{"compound": "α-quartz silica", "system": "fluorine-fluorine pair (F_O–F_O), charge -1, spin 1/2, about C1 symmetry, nucleus: F with 1 Si at 1.65 Å, part of the defect, 1.65 Å from the atom with the most spin", "method": "r2SCAN on HSE06 geometries", "remark": "this charge is never the stable one; in a test radical the isotropic part was over 25% off the all-electron value", "a_iso(¹⁹F) [MHz]": 19.0, "anisotropic hf coupling A_aniso of ¹⁹F (A∥ = A_iso + 2A_aniso) [MHz]": 41.1}
{"compound": "monoclinic zirconia", "space_group": "P21/c", "system": "fluorine-hydrogen pair (F_O–H_i), charge +1, spin 1/2, on the O site with 3 Zr at a mean 2.09 Å, about C1 symmetry, nucleus: F with 3 Zr at 2.21 to 2.29 Å, 1 H at 2.31 Å and 1 O at 2.49 Å, part of the defect, 2.23 Å from the atom with the most spin", "method": "r2SCAN on HSE06 geometries", "remark": "this charge is never the stable one; in a test radical the isotropic part was over 25% off the all-electron value", "a_iso(¹⁹F) [MHz]": 3.32, "anisotropic hf coupling A_aniso of ¹⁹F (A∥ = A_iso + 2A_aniso) [MHz]": 3.42}
{"compound": "IGZO", "space_group": "P2/m", "system": "aluminum-fluorine pair (Al_Ga–F_i), Ga and Zn ordered in rows, charge 0, spin 1/2, about C1 symmetry, nucleus: F with 1 Al at 1.78 Å and 2 Zn at 1.97 to 2.13 Å, part of the defect, 2.18 Å from the atom with the most spin", "method": "DD-PBE0 on HSE06 geometries", "a_iso(¹⁹F) [MHz]": 77.1, "anisotropic hf coupling A_aniso of ¹⁹F (A∥ = A_iso + 2A_aniso) [MHz]": 89.2, "Voronoi spin population of the atom [electrons]": 0.040}
{"compound": "monoclinic hafnium oxide", "space_group": "P21/c", "system": "carbon-fluorine pair (C_O–F_O), charge +2, spin 1/2, on the O site with 3 Hf at a mean 2.08 Å and the O site with 3 Hf at a mean 2.08 Å, about C1 symmetry, nucleus: F with 3 Hf at 2.15 to 2.25 Å, part of the defect, 2.74 Å from the atom with the most spin", "method": "PBEsol on HSE06 geometries", "remark": "in a test radical the isotropic part was over 25% off the all-electron value", "a_iso(¹⁹F) [MHz]": 64.7, "anisotropic hf coupling A_aniso of ¹⁹F (A∥ = A_iso + 2A_aniso) [MHz]": 17.5}
{"compound": "sapphire (alumina)", "system": "fluorine-hydrogen pair (F_O–H_i), charge +1, spin 1/2, about C1 symmetry, nucleus: F with 4 Al at 1.93 to 2.20 Å and 1 H at 2.01 Å, part of the defect, 2.01 Å from the atom with the most spin", "method": "r2SCAN on HSE06 geometries", "remark": "this charge is never the stable one; in a test radical the isotropic part was over 25% off the all-electron value", "a_iso(¹⁹F) [MHz]": 318, "anisotropic hf coupling A_aniso of ¹⁹F (A∥ = A_iso + 2A_aniso) [MHz]": 60.1}
{"compound": "beta-gallium oxide", "space_group": "C2/m", "system": "fluorine-vacancy pair (F_O–Vac_Ga), charge 0, spin 1, on the Ga site with 4 O at a mean 1.84 Å and the O site with 3 Ga at a mean 1.91 Å, about C1 symmetry, nucleus: F with 2 Ga at 1.95 to 1.97 Å, part of the defect, 6.33 Å from the atom with the most spin", "method": "HSE06", "remark": "in a test radical the isotropic part was over 25% off the all-electron value", "a_iso(¹⁹F) [MHz]": -0.09, "anisotropic hf coupling A_aniso of ¹⁹F (A∥ = A_iso + 2A_aniso) [MHz]": 1.22}
{"compound": "HZO", "space_group": "Pc", "system": "fluorine-hydrogen pair (F_O–H_i), polar orthorhombic phase, Hf and Zr in alternate (001) planes, charge +1, spin 1/2, on the O site with 1 Hf and 2 Zr at a mean 2.11 Å, about C1 symmetry, nucleus: F with 2 Zr at 2.20 to 2.30 Å, 1 Hf at 2.25 Å and 1 O at 2.46 Å, part of the defect, 2.2 Å from the atom with the most spin", "method": "r2SCAN on HSE06 geometries", "remark": "this charge is never the stable one; in a test radical the isotropic part was over 25% off the all-electron value", "a_iso(¹⁹F) [MHz]": 5.13, "anisotropic hf coupling A_aniso of ¹⁹F (A∥ = A_iso + 2A_aniso) [MHz]": 6.45}
{"compound": "4H-silicon carbide", "space_group": "P63mc", "system": "substitutional fluorine impurity at the carbon site (F_C), 4H polytype, charge 0, spin 1/2, on the quasi-cubic site of C, about Cs symmetry, nucleus: F with 1 Si at 1.65 Å, part of the defect, 2.27 Å from the atom with the most spin", "method": "HSE06", "remark": "in a test radical the isotropic part was over 25% off the all-electron value", "a_iso(¹⁹F) [MHz]": 160, "anisotropic hf coupling A_aniso of ¹⁹F (A∥ = A_iso + 2A_aniso) [MHz]": 15.9}
{"compound": "carbon", "space_group": "Fd-3m", "system": "substitutional fluorine atom (F_C), charge -2, spin 1/2, about Cs symmetry, nucleus: F with 1 C at 1.31 Å, part of the defect, 1.97 Å from the atom with the most spin", "method": "DD-PBE0 on HSE06 geometries", "a_iso(¹⁹F) [MHz]": 66.1, "anisotropic hf coupling A_aniso of ¹⁹F (A∥ = A_iso + 2A_aniso) [MHz]": 113, "Voronoi spin population of the atom [electrons]": 0.068}
{"compound": "diamond cubic Si", "space_group": "Fd-3m", "system": "Sn on Si's site next to interstitial F, charge 0, spin 1/2, about Cs symmetry, nucleus: F with 1 Si at 1.66 Å and 1 Sn at 2.20 Å, part of the defect, 2.2 Å from the atom with the most spin", "method": "HSE06", "remark": "this charge is never the stable one; probably depends on the cell's size; in a test radical the isotropic part was over 25% off the all-electron value", "a_iso(¹⁹F) [MHz]": 230, "anisotropic hf coupling A_aniso of ¹⁹F (A∥ = A_iso + 2A_aniso) [MHz]": 6.40}
{"compound": "bixbyite In2O3", "space_group": "Ia-3", "system": "F on O's site next to interstitial F, charge +1, spin 1/2, about C1 symmetry, nucleus: F with 3 In at 2.16 to 2.31 Å, 1 O at 2.39 Å and 1 F at 2.41 Å, part of the defect, 2.39 Å from the atom with the most spin", "method": "PBEsol on HSE06 geometries", "remark": "in a test radical the isotropic part was over 25% off the all-electron value", "a_iso(¹⁹F) [MHz]": 1.06, "anisotropic hf coupling A_aniso of ¹⁹F (A∥ = A_iso + 2A_aniso) [MHz]": 65.8}
{"compound": "gallium nitride", "system": "fluorine-vacancy pair (F_N–Vac_Ga), charge 0, spin 1/2, about C1 symmetry, nucleus: F with 3 Ga at 2.06 to 2.11 Å, part of the defect, 3.62 Å from the atom with the most spin", "method": "DD-PBE0 on HSE06 geometries", "a_iso(¹⁹F) [MHz]": -4.75, "anisotropic hf coupling A_aniso of ¹⁹F (A∥ = A_iso + 2A_aniso) [MHz]": 1.74, "Voronoi spin population of the atom [electrons]": 0.000}